DFT results

a (110)-oriented Fe2CoNi surface (P4/mmm) (8.2 Å thick) was studied in DFT-LDA (remark: doubtful: it includes the strain energy of another functional's geometry), where its E_surf equals 2.45 J/m².
Within DFT (PBE), a (11-20)-oriented WC-type vanadium mononitride surface (5.5 Å thick) is found to have an E_surf of 3.15 J/m².
Within vdW-DF-C09, the (100) surface of NiCu (C2/m) (16.2 Å film) (remark: doubtful: it includes the strain energy of another functional's geometry) is found to have an E_surf of 2.43 J/m².
Within PET-OMAD-S (machine-learned potential), the (001) surface of ReP3 (Pnma) (5.2 Å film) is found to have an E_surf of 1.89 J/m².
The (010) surface of LaSbO4 (Pbcn) (12.9 Å film) was studied in DFT (PBE) (remark: doubtful: it includes the strain energy of another functional's geometry), where its E_surf equals 0.92 J/m².
The (100) surface of Hf3TiNb2N6 (C2/m) (6.7 Å film) was studied in DFT (r2SCAN) (remark: doubtful: it includes the strain energy of another functional's geometry), where its E_surf equals 1.61 J/m².
Within DFT (PBEsol), a (010)-oriented FeB-type YNi surface (Pnma) (6.1 Å thick) is found to have an E_surf of 1.44 J/m².
Within MACE-MPA-0 (machine-learned potential), a (110)-oriented cubic aluminum arsenide surface (8.0 Å thick) is found to have an E_surf of 0.65 J/m².